First-principles data

| compound | system | functional | remark | result |
|---|---|---|---|---|
| missing O atom with 2 H atoms added, near the boundary of monoclinic HfO2(001) on amorphous SiO2 | 0.5 Å into the monoclinic HfO2 from interface 2 | HSE06 hybrid DFT | one site in one model; includes a wider rearrangement of the stack; a nearby site is lower; a lower state of another sort isn't counted; not checked against measurements | passivation reaction energy (negative if exothermic) exchanging atoms with H2 molecules (Fermi level at mid-gap of monoclinic HfO2) -1.36 eV |
| an O vacancy with added 2 H near the interface of amorphous Al2O3 on amorphous InGaZnO4 | 0.6 Å into the amorphous Al2O3 from interface 1 | r2SCAN meta-GGA | one site in one model; a lower structure may be missing; the passivant doesn't stay bonded at the defect; not checked against measurements | passivation reaction energy (negative if exothermic) exchanging atoms with H2 molecules (Fermi level at mid-gap of amorphous InGaZnO4) -2.05 eV |
| a C dangling bond (backed by three Si) with added H near the interface of SiO2 on the polar faces of 4H-SiC (model 2) | 1.0 Å into the 4H-SiC from interface 2, the C face, (000-1), of 4H-SiC against SiO2 | HSE06 hybrid DFT | one site in one model; a lower structure may be missing; this method missed its lab check | passivation reaction energy (negative if exothermic) exchanging atoms with H2 molecules (Fermi level at mid-gap of 4H-SiC) -2.10 eV |
| defect complex of Al_Ga and H near the interface of amorphous Al2O3 on amorphous InGa3Zn2O8 | 2.1 Å into the amorphous InGa3Zn2O8 from interface 1 | HISS | one site in one model; not checked against measurements | passivation reaction energy (negative if exothermic) exchanging atoms with H2 molecules (Fermi level at mid-gap of amorphous InGa3Zn2O8) -2.01 eV |
| an N dangling bond (backed by two Si) with added H near the interface of nitrided SiO2 on Si(001) | 2.0 Å into the amorphous SiO2 from interface 2 | r2SCAN meta-GGA | one site in one model; a lower structure may be missing; the same calculation in HSE06 missed its lab check | passivation reaction energy (negative if exothermic) exchanging atoms with H2 molecules (Fermi level at mid-gap of Si) -1.91 eV |
| N dangling bond (backed by three Ga) with added H near the interface of SiO2 on the polar faces of GaN | 1.0 Å into the GaN from interface 2, the N face, (000-1), of GaN against SiO2 | r2SCAN meta-GGA | one site in one model; a lower structure may be missing; not checked against measurements | passivation reaction energy (negative if exothermic) exchanging atoms with H2 molecules (Fermi level at mid-gap of GaN) -2.50 eV |
| defect complex of W_Ga and H near the interface of amorphous HfO2 on amorphous InGa3Zn2O8 | 5.8 Å into the amorphous InGa3Zn2O8 from interface 1 | HISS | one site in one model; includes a wider rearrangement of the stack; not checked against measurements | passivation reaction energy (negative if exothermic) exchanging atoms with H2 molecules (Fermi level at mid-gap of amorphous InGa3Zn2O8) -1.78 eV |
| V_In + H near the interface of a-HfO2 on a-In2O3 | 3.0 Å into the amorphous In2O3 from interface 1 | HISS | one site in one model; includes a wider rearrangement of the stack; not checked against measurements | passivation reaction energy (negative if exothermic) exchanging atoms with H2 molecules (Fermi level at mid-gap of amorphous In2O3) -2.44 eV |
| N dangling bond (backed by three Ga) with added H near the interface of Si3N4 on the polar faces of Al0.25Ga0.75N | 1.0 Å into the Al0.25Ga0.75N from interface 2, the N face, (000-1), of Al0.25Ga0.75N against Si3N4 | HSE06 hybrid DFT | one site in one model; a lower structure may be missing; not checked against measurements | passivation reaction energy (negative if exothermic) exchanging atoms with H2 molecules (Fermi level at mid-gap of Al0.25Ga0.75N) -2.19 eV |
| Si dangling bond (backed by two N and one O) with added H near the interface of SiO2 on Si3N4 | 0.7 Å into the amorphous Si3N4 from interface 2 | r2SCAN meta-GGA | one site in one model; a lower structure may be missing; not checked against measurements | passivation reaction energy (negative if exothermic) exchanging atoms with H2 molecules (Fermi level at mid-gap of amorphous Si3N4) -1.64 eV |
| single oxygen vacancy with 2 extra H near the amorphous SiO2/amorphous InGaZnO4 heterointerface (model 2) | 0.5 Å into the amorphous InGaZnO4 from interface 2 | HSE06 hybrid DFT | one site in one model; the defect moves or rebonds away from this site; a lower structure may be missing; the passivant doesn't stay bonded at the defect; a nearby site is lower; a lower state of another sort isn't counted; includes a wider rearrangement of the stack; an unsure charge correction; not checked against measurements | passivation reaction energy (negative if exothermic) exchanging atoms with H2 molecules (Fermi level at mid-gap of amorphous InGaZnO4) -2.55 eV |
| indium vacancy with 2 incorporated hydrogen atoms near the interface of amorphous Al2O3 on amorphous In3GaZn2O8 | 2.3 Å into the amorphous In3GaZn2O8 from interface 1 | HISS | one site in one model; the defect moves or rebonds away from this site; not checked against measurements | passivation reaction energy (negative if exothermic) exchanging atoms with H2 molecules (Fermi level at mid-gap of amorphous In3GaZn2O8) -5.17 eV |